According to DFT (r2SCAN), Eu2SiS4 (space group P21/m) has a mean Bader charge (Eu) of 1.53 e, a mean Bader charge (Si) of 2.70 e and a mean Bader charge (S) of -1.44 e.

At the r2SCAN+rVV10 level, La2MgN2I2 (space group I4/mmm) shows a mean Bader charge (La) of 1.83 e, a mean Bader charge (Mg) of 1.68 e, a mean Bader charge (N) of -1.93 e and a mean Bader charge (I) of -0.74 e.

At the r2SCAN+U level, RaFeO3 (space group R3m) shows a mean Bader charge (Ra) of 1.65 e, a mean Bader charge (Fe) of 1.90 e and a mean Bader charge (O) of -1.18 e.

At the r2SCAN+rVV10 level, C22H13IO2 (space group P-1) shows a mean Bader charge (C) of 0.06 e, a mean Bader charge (H) of 0.07 e, a mean Bader charge (O) of -1.16 e and a mean Bader charge (I) of 0.20 e.

At the DFT (r2SCAN) level, Fe2CuGa (space group I4/mmm) shows a mean Bader charge (Fe) of 0.16 e, a mean Bader charge (Cu) of -0.34 e and a mean Bader charge (Ga) of 0.02 e.

At the r2SCAN+rVV10 level, Ge4Te9 (space group Pca21) shows a mean Bader charge (Ge) of 0.42 e and a mean Bader charge (Te) of -0.19 e.

According to DFT (r2SCAN), FeNiGe4 (space group I4/mcm) has a mean Bader charge (Fe) of 0.10 e, a mean Bader charge (Ni) of -0.15 e and a mean Bader charge (Ge) of 0.01 e.

At the DFT (r2SCAN) level, Ca5Sn3 (space group P63/mcm) shows a mean Bader charge (Ca) of 1.34 e and a mean Bader charge (Sn) of -2.23 e.